Computed values

According to r²SCAN+D4, Rb2K2Na4Se3S [I4mm] (remark: doubtful: it includes the strain energy of another functional's geometry) has an enthalpy of formation of -1.3 eV per atom. At the DFT (LDA) level, orthorhombic YCoAl2 [Cmcm] (remark: doubtful: it includes the strain energy of another functional's geometry) shows an enthalpy of formation of -0.6 eV per atom. According to SCAN, rhombohedral Sc2GeTe [R-3m] has an enthalpy of formation of -1.1 eV per atom. At the DFT-r2SCAN level, tetragonal NbCu2Al3 [P4/mmm] shows an enthalpy of formation of -0.3 eV per atom. According to DFT-r2SCAN, tetragonal Ag2CaO4 [I41/a] has an enthalpy of formation of -1.1 eV per atom. According to r²SCAN+rVV10, Ta2RhNiCu2Al2 [P-4m2] has an enthalpy of formation of -0.4 eV per atom. At the optB88-vdW level, orthorhombic Ta2NbSi [Ama2] shows an enthalpy of formation of -0.2 eV per atom. At the DFT-PBEsol level, InBiTe2 [R3m] shows an enthalpy of formation of -0.2 eV per atom. At the DFT-r2SCAN level, tetragonal CsCd2GaSe4 [I-42m] shows an enthalpy of formation of -0.8 eV per atom. At the AM05 level, tetragonal YNi2In4 [I4/mmm] shows an enthalpy of formation of -0.1 eV per atom. According to MS0, NaLiSn2Cl6 [R3] has an enthalpy of formation of -1.4 eV per atom. At the SevenNet-0 (machine-learned potential) level, tetragonal LaScAg2F8 [I4/mmm] shows an enthalpy of formation of -2.9 eV per atom. At the DFT-HSE06 level, tetragonal Nb4Ru [I4/m] shows an enthalpy of formation of -0.3 eV per atom. According to SevenNet-l3i5 (machine-learned potential), cubic CuGaSn [F-43m] has an enthalpy of formation of 0.0 eV per atom. According to optB86b-vdW, trigonal ordered TaMoS3.5Se0.5 [P3m1] (remark: doubtful: it includes the strain energy of another functional's geometry) has an enthalpy of formation of -0.9 eV per atom. According to DFT-PBEsol, tetragonal Cs4KCuO2Se [P4/mmm] has an enthalpy of formation of -1.1 eV per atom.